DFT results

[r2SCAN+rVV10] a single Ta adatom on bare CoSi2(111), ending in a Si-Co-Si trilayer: d_min(adatom–Co) at the saddle point of the lowest-energy hopping path = 2.17 Å, vertical distance above the clean surface's outermost atom at the saddle of the minimum-barrier hop = 1.30 Å, Bader charge in the transition state (TS) of the easiest hop = 0.79 e, size of the adatom's Hirshfeld spin moment at the activated state of the easiest hop = 0.66 μB
[RPBE] Y/Co(0001) (single adatom): shortest distance to an Co atom at the most stable adsorption site = 2.57 Å, Δz from the clean surface's topmost atom, at the most stable binding site = 2.07 Å, q_Bader at the most stable adsorption site = 1.26 e, adatom local spin magnetic moment, magnitude, by Hirshfeld analysis at the energetically most favorable site = 0.45 μB